crystal  symmetry  system  functional  remark  result
Al2YbGdO6  P-3m1, trigonal  at 10 GPa  HSE06  4f levels left out  theoretical band gap Eg 5.52 eV
PtHfS4  P3m1, trigonal  on the lattice of HfSnS4  rev-vdW-DF2  -  shear modulus (VRH average) 18.73 GPa; E_VRH 44.43 GPa; elastic stiffness constant C11 134.8 GPa; elastic stiffness constant C12 26.61 GPa; elastic stiffness constant C13 2.17 GPa